First-principles data

ferroelectric orthorhombic hafnium dioxide, Hf-site Sc paired with Hf-site Al (Sc_{Hf}–Al_{Hf}), charge -1, spin 1/2, about C1 symmetry, nucleus: Sc with 7 O at 2.04 to 2.57 Å, part of the defect, 2.57 Å from the atom with the most spin
functional: PBEsol on HSE06 geometries
remark: not checked against measurements; this charge is never the stable one; the electron may be partly the host's own
⁴⁵Sc quadrupolar coupling constant CQ: -17.7 MHz